{"compound": "isolated Sn adatom on Cl-passivated Si(111) with one Cl per top-layer Si atom", "method": "transition-state theory on r2SCAN+rVV10", "remark": "this method missed its lab check on barriers; a lower route may have been missed; the adatom is metastable, as it's lower once it enters or rearranges the surface; may depend on the cell and k-mesh", "per-path rate constant for hopping in the lowest-barrier direction at 25 °C [s⁻¹]": 100000, "per-path rate constant for hopping in the lowest-barrier direction at 100 °C [s⁻¹]": 3.3e+06, "per-path rate constant for hopping in the lowest-barrier direction at 250 °C [s⁻¹]": 1.7e+08, "per-path rate constant for hopping in the lowest-barrier direction at 400 °C [s⁻¹]": 1.5e+09}